PdSeS (P2_12_12_1) was studied in LDA (remark: doubtful: it includes the strain energy of another functional's geometry), where its formation energy equals -0.3 eV/atom.
Within HSE06, Al2AsP (P-3m1) (2 + 2 superlattice) is found to have a theoretical band gap of 0.0 eV.
A two-dimensional (2D) nanosheet of NbSeTe (180°-twisted bilayer with Se in the hollow position) was studied in r²SCAN+rVV10 (remark: doubtful), where its work function equals 5.2 eV.
YCu2Ni2In (Imm2) (1 + 1 superlattice) was studied in LDA, where its density of states within about 0.4 eV of the Fermi level equals 0.624 states/eV per atom.
Within HSE06+D3(BJ), a two-dimensional (2D) nanosheet of ZnSnO3 (zinc metastannate) (double layer, interlayer rotation 180°, O over a subsurface O site) is found to have a theoretical smallest direct gap of 0.279 eV.
LaYAg2 (Fm-3m) was studied in PET-OMat-S (machine-learned potential), where its bulk modulus equals 56 GPa.
Within r²SCAN, Na2TiAlTe4 (P-3m1) (2/2 superlattice) is found to have a density of 4.874 g/cm³, a mean distance to the nearest neighbour of 2.921 Å, a lattice constant a of 4.072 Å, a lattice constant c of 29.95 Å, a mean distance from Ti to its 6 nearest neighbours of 2.848 Å and a mean distance from Al to its 6 nearest neighbours of 2.816 Å.
Within GGA-PBEsol, Pt2Cu3Ag3 (R-3m) (2/2 superlattice) is found to have a density of states within about 0.4 eV of the Fermi level of 0.405 states/eV per atom.
ordered SnMo0.5W0.5O4 (Imm2) (1/1 superlattice) was studied in BEEF-vdW, where its magnetic moment equals 0.3 μB/atom.
Within GGA-PBEsol, La2CoPdGe4Si2 (P4mm) (1/1 superlattice) is found to have a density of states within about 0.4 eV of the Fermi level of 0.343 states/eV per atom.
HfPdSi (Pnma) was studied in LDA (remark: doubtful: it includes the strain energy of another functional's geometry), where its formation energy equals -1.0 eV/atom.
Within MACE-MPA-0+D3(BJ) (machine-learned potential), ThPbS3 (P2_1/m) is found to have a shear modulus (Hill average) of 27.85 GPa, a Young's modulus (Hill average) of 72.85 GPa, a highest zone-centre vibration of the computed cell of 310.1 cm⁻¹, a Poisson's ratio (Hill average) of 0.308, a longitudinal speed of sound in a polycrystal of 3.742 km/s and a transverse speed of sound in a polycrystal of 1.972 km/s.
Sc3Ru2Fe (Cmmm) was studied in GGA-PBEsol, where its density equals 6.910 g/cm³, its mean distance to the nearest neighbour equals 2.719 Å, its lattice constant a equals 4.449 Å, its lattice constant b equals 13.39 Å, its lattice constant c equals 3.169 Å and its mean distance from Fe to its 8 nearest neighbours equals 2.744 Å.
Within r²SCAN, Ir3Au2 (R-3m) is found to have a volume of 15 Å³/atom.
CoPd3 (I4/mmm) was studied in MACE-MPA-0 (machine-learned potential), where its formation energy equals 0.0 eV/atom.
Within HSE06, ZrSnO4 (Pmmn) (2/2 superlattice) is found to have a density of 6.700 g/cm³, a mean distance to the nearest neighbour of 2.035 Å, a lattice constant a of 3.549 Å, a lattice constant b of 3.590 Å, a lattice constant c of 10.66 Å and a mean distance from Zr to its 4 nearest neighbours of 2.040 Å.